DFT results

Task: estimate the BEEF-vdW result for Ti$_4$Te$_5$S in C2/m.
Answer: density of states within about 0.2 eV of the Fermi level 0.478 states/eV per atom

Task: estimate the BEEF-vdW result for BaIn4GeSi2 in P4/mmm.
Answer: density of states within about 0.2 eV of the Fermi level 0.457 states/eV per atom